Simulation summary

amorphous Al2O3 with 7.2 OH per nm², F atom (in a molecule with no bond to the surface; bonded to H; accepting 2 H bonds from O, donating an H bond to O) of intact adsorbed HF, coverage 0.90 per nm²
functional: r²SCAN ΔSCF on r²SCAN+rVV10 geometries
remark: not checked against measurements; one small patch, and a learned potential made the glass; the surface is metastable, as it has a lower form; at best metastable, as a reacted form is lower
core-level F 1s binding-energy shift (relative to F bonded to H in gaseous HF): -3.92 eV
initial-state part of the F 1s shift (relative to F bonded to H in gaseous HF): -1.48 eV
final-state (screening) part of the F 1s shift (relative to F bonded to H in gaseous HF): -2.44 eV

a-SiO2 with CH3 bonded to surface Si at 4.1 groups/nm², F atom (in BF2; bonded to B; one of 2 alike) of reacted BF3 (split into CH3BF2 (with CH3 from the slab, with no bond to the surface) and F (on Si)), areal coverage of 0.69 per square nanometer
functional: PBEsol ΔSCF on r²SCAN+rVV10 geometries
remark: not checked against measurements; one small patch, and a learned potential made the glass; other products may be lower
core-level F 1s binding-energy shift (relative to F bonded to B in gaseous BF3): -2.97 eV

clean NiSi(010) (Pnma setting, b the shortest axis), F atom (bonded to Si of the surface) of reacted SiF4 (split into F3Si (on Si) and F (on Si)), areal coverage of 0.89 per square nanometer
functional: RPBE ΔSCF on r²SCAN+rVV10 geometries
remark: not checked against measurements; the thin slab distorts; the surface is metastable, as it has a lower form; other products may be lower
core-level F 1s binding-energy shift (relative to F bonded to Si in gaseous SiF4, after adding the adsorbate-free surface's work function): -4.81 eV

bare Al(111), F atom (in F5Mo; bonded to Mo, and to Al of the surface; one of 4 alike) of the adsorbed product of the step MoF6 → MoF5* + F*, coverage 0.91 per nm²
functional: RPBE ΔSCF on r²SCAN+rVV10 geometries
remark: not checked against measurements; the product may have lower forms
core-level F 1s binding-energy shift (relative to F bonded to Mo in gaseous MoF6, after adding the adsorbate-free surface's work function): -3.69 eV

OH-terminated amorphous HfO2 (6.7 OH nm⁻²), F atom (bonded to Cl, and to Hf of the surface) of intact adsorbed ClF3, areal coverage of 0.84 per square nanometer
functional: r²SCAN ΔSCF on r²SCAN+rVV10 geometries
remark: not checked against measurements; one small patch, and a learned potential made the glass; at best metastable, as a reacted form is lower; less sure, as electrons probably drifted into a level that the hole pulls down
core-level F 1s binding-energy shift (relative to F bonded to Cl in gaseous ClF3, 1.71 Å from its heavy neighbour): -3.30 eV
final-state (screening) part of the F 1s shift (relative to F bonded to Cl in gaseous ClF3, 1.71 Å from its heavy neighbour): -2.12 eV

clean Cu(111) surface, F atom (in F3Ge; bonded to Ge) of reacted GeF4 (split into F3Ge (on Cu) and F (on Cu)), areal coverage of 1.14 per square nanometer
functional: r²SCAN ΔSCF on r²SCAN+rVV10 geometries
remark: not checked against measurements; other products may be lower
core-level F 1s binding-energy shift (relative to F bonded to Ge in gaseous GeF4, after adding the adsorbate-free surface's work function): -4.73 eV
initial-state part of the F 1s shift (relative to F bonded to Ge in gaseous GeF4, after adding the adsorbate-free surface's work function): -1.97 eV
final-state (screening) part of the F 1s shift (relative to F bonded to Ge in gaseous GeF4, after adding the adsorbate-free surface's work function): -2.76 eV

RuAl(110) (clean surface), F atom (in C4F3; bonded to C; F-C 1.31 Å; one of 2 alike) of reacted hexafluorobutadiene (split into 3 × F (on Al and Ru) and C4F3 (on Al and Ru)), areal coverage of 1.00 per square nanometer
functional: RPBE ΔSCF on r²SCAN+rVV10 geometries
remark: not checked against measurements; other products may be lower
core-level F 1s binding-energy shift (relative to F bonded to C in gaseous C4F6, 1.31 Å from its heavy neighbour, after adding the adsorbate-free surface's work function): -2.55 eV

hydroxylated (-111) surface of monoclinic ZrO2 with 4.5 bridging OH groups per nm², F atom (in C2F3O2; bonded to C; one of 2 alike) of reacted CF3COOH (split into C2F3O2 (on Zr) and H (on O)), areal coverage of 0.75 per square nanometer
functional: r²SCAN ΔSCF on r²SCAN+rVV10 geometries
remark: not checked against measurements; other products may be lower
core-level F 1s binding-energy shift (relative to F bonded to C in gaseous CF3COOH): -1.05 eV
initial-state part of the F 1s shift (relative to F bonded to C in gaseous CF3COOH): 0.02 eV
final-state (screening) part of the F 1s shift (relative to F bonded to C in gaseous CF3COOH): -1.07 eV

bare Ru(0001), F atom (bonded to W, and to Ru of the surface; F-W 2.14 Å, F-surface Ru 2.22 Å) of intact adsorbed WF6, coverage 0.99 per nm²
functional: r²SCAN ΔSCF on r²SCAN+rVV10 geometries
remark: not checked against measurements
core-level F 1s binding-energy shift (relative to F bonded to W in gaseous WF6, after adding the adsorbate-free surface's work function): -5.28 eV
initial-state part of the F 1s shift (relative to F bonded to W in gaseous WF6, after adding the adsorbate-free surface's work function): -2.18 eV
final-state (screening) part of the F 1s shift (relative to F bonded to W in gaseous WF6, after adding the adsorbate-free surface's work function): -3.10 eV

Mo(110)-(2×1) with 0.5 ML of O in threefold hollow sites, F atom (bonded to 3 Mo of the surface) of reacted HF (split into F (on Mo) and H (on Mo)), areal coverage of 0.89 per square nanometer
functional: RPBE ΔSCF on r²SCAN+rVV10 geometries
remark: not checked against measurements; other products may be lower
core-level F 1s binding-energy shift (relative to F bonded to H in gaseous HF, after adding the adsorbate-free surface's work function): -4.74 eV

TiN(100) (clean surface), F atom (in C5H2F5O2; bonded to C, and to Ti of the surface) of reacted hexafluoroacetylacetone (enol) (split into C5H2F5O2 (on Ti) and F (on Ti)), areal coverage of 0.86 per square nanometer
functional: r²SCAN ΔSCF on r²SCAN+rVV10 geometries
remark: not checked against measurements; other products may be lower
core-level F 1s binding-energy shift (relative to F bonded to C in gaseous Hhfac, 1.35 Å from its heavy neighbour, after adding the adsorbate-free surface's work function): -3.65 eV
initial-state part of the F 1s shift (relative to F bonded to C in gaseous Hhfac, 1.35 Å from its heavy neighbour, after adding the adsorbate-free surface's work function): -1.01 eV
final-state (screening) part of the F 1s shift (relative to F bonded to C in gaseous Hhfac, 1.35 Å from its heavy neighbour, after adding the adsorbate-free surface's work function): -2.64 eV

NiAl(110) (clean surface), F atom (bonded to Al of the surface) of adsorbed atomic F, areal coverage of 1.08 per square nanometer
functional: PBEsol ΔSCF on r²SCAN+rVV10 geometries
remark: not checked against measurements
core-level F 1s binding-energy shift (relative to F bonded to H in gaseous HF, after adding the adsorbate-free surface's work function): -6.17 eV

bare Ge(100) p(2×2) surface with tilted dimers, F atom (bonded to Ge of the surface; F-surface Ge 1.77 Å) of reacted XeF2 (split into Xe (with no bond to the surface) and 2 × F (on Ge)), areal coverage of 0.78 per square nanometer
functional: r²SCAN ΔSCF on r²SCAN+rVV10 geometries
remark: not checked against measurements; other products may be lower
core-level F 1s binding-energy shift (relative to F bonded to Xe in gaseous XeF2): -2.87 eV
initial-state part of the F 1s shift (relative to F bonded to Xe in gaseous XeF2): -1.06 eV
final-state (screening) part of the F 1s shift (relative to F bonded to Xe in gaseous XeF2): -1.81 eV

4H-SiC in P63mc, no. 186, F_{i}-F_{C} complex, 4H polytype, charge 0, on the C site with 4 Si at 1.89 Å, atom: F with 2 Si at 1.76 to 1.82 Å and 1 F at 2.04 Å, part of the defect
functional: r²SCAN ΔSCF
remark: such values missed their lab check, which had only other elements; less sure, as charge may have moved towards the hole
core-level F 1s binding-energy shift (relative to F on C's site at charge +1): -1.09 eV
final-state (screening) part of the F 1s shift (relative to F on C's site at charge +1): -0.04 eV

bare W(110), F atom (in FS; bonded to S) of reacted SF6 (split into FS (on W) and 5 × F (on W)), coverage 0.88 per nm²
functional: RPBE ΔSCF on r²SCAN+rVV10 geometries
remark: not checked against measurements; other products may be lower
core-level F 1s binding-energy shift (relative to F bonded to S in gaseous SF6, after adding the adsorbate-free surface's work function): -7.00 eV

O-covered Ir(111) (0.25 ML, fcc sites, 2×2), F atom (in C2F3O2; bonded to C; one of 3 alike) of reacted CF3COOH (split into C2F3O2 (on Ir) and H (on O)), areal coverage of 0.98 per square nanometer
functional: r²SCAN ΔSCF on r²SCAN+rVV10 geometries
remark: not checked against measurements; other products may be lower
core-level F 1s binding-energy shift (relative to F bonded to C in gaseous CF3COOH, after adding the adsorbate-free surface's work function): -1.30 eV
initial-state part of the F 1s shift (relative to F bonded to C in gaseous CF3COOH, after adding the adsorbate-free surface's work function): 0.33 eV
final-state (screening) part of the F 1s shift (relative to F bonded to C in gaseous CF3COOH, after adding the adsorbate-free surface's work function): -1.63 eV